Task: estimate the HSE06 on r2SCAN+rVV10 geometries result for non-polar orthorhombic (Pbcn) HfO2 with Mg on 3.12% of the cation sites and compensating vacancies on 1.56% of the O sites (stress-free, one quasi-random Hf31MgO63 cell) (remark: not checked against measurements).
Answer: highest filled level relative to the polar Pca21 phase's (aligned at the anions) -0.32 eV and lowest empty level relative to the polar Pca21 phase's (aligned at the anions) -0.16 eV